Calculated properties

compound  space group  method  remark  result
Na₂MnZnBi₂  P4̄m2, no. 115  SevenNet-0 (machine-learned potential)  -  highest Γ-point phonon frequency of the simulation cell 156.8 cm⁻¹
calcite-type AlBO₃  -  DFT (PBEsol)  without LO-TO splitting  highest Γ-point phonon frequency 1246 cm⁻¹
HfZr₂CN₂  I4mm, no. 107  DFT (PBE)  -  cell volume per atom 12.3 Å3/atom
Nb₂InC MAX phase  -  DFT (PBE)  -  cell volume per atom 16.0 Å3/atom